DFT results

Calculations on a neutral Au vacancy in La2AuSb4 [P-4m2] (28-atom cell, from the pure elements) with PBEsol yield a formation energy E_f of 1.1 eV.

Calculations on the (110) facet of ordered Cs0.2Rb0.8Br [I4/mmm, no. 139] (3.5 Å thick film) with PET-OMat-S (machine-learned potential) yield a surface energy of 0.1 J m-2.

Calculations on the (010) surface of Pd13Si2 [P-1] (12.0 Å film) with r²SCAN yield a work function Φ of 4.7 eV.

Calculations on the (110) facet of CsAuC2 [P4/mmm, no. 123] (13.4 Å thick film) with r2SCAN+rVV10+SOC yield an E_vac − E_CBM of 2.8 eV.

Calculations on Co2AuCu3Sn6 [P312, no. 149] with PBEsol+DMFT yield a maximum long-time d-shell magnetic moment in the paramagnetic phase of 0.264 Bohr magnetons and a maximum equal-time d-shell moment of 1.397 Bohr magnetons.

With PBEsol, we obtain for the (001) facet of Ca2MnN3 [P-1, no. 2] (17.3 Å thick film) a surface energy of 1.0 J m-2.

With N12, we obtain for a neutral Ta-site vacancy (VTa) (next to 12 Co, 2 Nb and 2 Ta) in ordered Ta0.75Nb0.25Co2 [P-4m2, no. 115] (24-atom supercell, elemental reference states) (remark: doubtful: it includes the strain energy of another functional's geometry) a formation energy E_f of 3.7 eV.

Calculations on the (0001) facet of AcAt3 [P6_3/m, no. 176] (9.8 Å thick film) with HSE06 yield an E_vac − E_CBM of 2.7 eV.

With MACE-MPA-0 (machine-learned potential), we obtain for the (010) facet of Bi5Sb7 [Cm, no. 8] (6.6 Å thick film) a surface energy of 0.3 J m-2.

With r2SCAN+D3(BJ)-ATM+SOC, we obtain for Te5S [P1, no. 1] a ΔHf of 0.0 eV per atom.

Calculations on the (100) facet of ZnSeF [C2, no. 5] (13.6 Å thick film) with HSE06 yield a mean nearest-neighbour distance of 2.062 Å, a slab thickness d between the centres of the outermost atoms of 11.10 Å and a minimum atomic pair distance r_min of 1.868 Å.

With r²SCAN, we obtain for Ti3Co2Li3 [P-62m, no. 189] (remark: doubtful) an a-axis lattice constant of 6.856 Å.

With PBEsol, we obtain for the (10-10) facet of Mo2CoNi2Si4 [P-3m1, no. 164] (9.8 Å thick film) a DOS within ~0.2 eV of EF of 0.708 states/eV per atom.

With PET-MAD-S 1.6 (machine-learned potential), we obtain for Sc4Ru2ZnGa [R-3m, no. 166] (remark: without LO-TO splitting) a highest optical phonon frequency at Γ of 253 cm^-1.

With r2SCAN+D3(BJ), we obtain for the (100) facet of Ru3RhAl4 [I4/mmm, no. 139] (6.3 Å thick film) a work function Φ of 4.8 eV.

Calculations on Rh4Ni2In2BC [I4/mmm, no. 139] with r²SCAN yield a polycrystalline shear wave velocity of 2.576 km/s and a Debye temperature from elastic constants of 367.0 K.

With HSEsol, we obtain for the (10-10) surface of Mg2Tl [P-62m] (7.0 Å film) (remark: doubtful: it includes the strain energy of another functional's geometry) a surface energy of 0.7 J m-2.

Calculations on the (110) surface of AuAg4 [I4/m] (9.1 Å film) with HSE06 (remark: doubtful: it includes the strain energy of another functional's geometry) yield a surface energy of 0.9 J m-2.

Calculations on a neutral Mn-on-Y antisite in Y2CrMnO6 [P21/c] (40-atom cell) with PBEsol (remark: not the ground state) yield a calculated energy gap between occupied and unoccupied states of 0.000 eV.

Calculations on a neutral O-site vacancy (VO) (site 4 of 8) in ordered Mg0.375Zn0.625O [Pm, no. 6] (32 atoms/cell) with LDA yield a calculated maximum gap around the Fermi energy of 1.457 eV and a calculated energy gap between occupied and unoccupied states of 1.457 eV.

Calculations on a neutral Hf-on-Zr antisite (site 2 of 4) in HfZr4Se7Te3 [P3m1] (45-atom cell) with MS1 yield a DOS within ~0.4 eV of EF of 0.204 states/eV per atom.

Calculations on the (10-11) facet of BaZn2Bi2 [P-3m1, no. 164] (3.6 Å thick film) with PBEsol yield an ionization potential of 3.9 eV.

With r²SCAN, we obtain for the (110) facet of La2AgCu [P4/mmm, no. 123] (5.2 Å thick film) a work function Φ of 2.7 eV.

Calculations on NaLaNiWO6 [P2_1/m, no. 11] with PBEsol yield an a-axis lattice constant of 5.490 Å, a lattice parameter b of 5.453 Å and a cell parameter along the c axis of 7.774 Å.